DFT results

- MoSSe/WSe$_2$ heterobilayer with AbA CaC stacking (MoSSe on top, Se-Mo-S from bottom to top), stacking order: bottom → top, anions: uppercase, in-plane lattices: strained to match: LDA (remark: not checked against measurements) energy relative to AbA BcB stacking 0.55 meV per unit cell, interlayer spacing d (between the facing atomic planes) 3.090 Å, ΔV (top vacuum − bottom vacuum) -696.9 mV, interlayer shear mode frequency in the rigid-layer approximation 18.8 cm^-1, wavenumber of the rigid-layer breathing mode 29.0 cm^-1